Computed values

Within DFT (PBEsol), wurtzite zinc oxide [P6_3mc] is found to have a shear modulus (Hill average) of 40.40 GPa, a Young's modulus (Hill average) of 110.9 GPa, an elastic constant C11 of 202.1 GPa, an elastic constant C12 of 123.6 GPa, an elastic constant C13 of 109.2 GPa and an elastic constant C33 of 215.8 GPa. Experimentally, it has a shear modulus of 46.8 GPa (zincite, single crystal, 298 K), a Young's modulus of 123 GPa (298 K, isotropic average from single-crystal elastic constants), a C11 of 206 GPa (wurtzite, 298 K), a C12 of 120 GPa (zincite, single crystal, 298 K), a C13 of 105.1 GPa (zincite, single crystal, 298 K) and a C33 of 210.9 GPa (zincite, single crystal, 298 K).
HfSc2Au [P4/mmm] was studied in PET-OMat-S (machine-learned potential), where its shear modulus (Hill average) equals 36.26 GPa, its Young's modulus (Hill average) equals 94.84 GPa, its elastic constant C11 equals 129.1 GPa, its elastic constant C12 equals 53.33 GPa, its elastic constant C13 equals 70.33 GPa and its elastic constant C33 equals 96.42 GPa.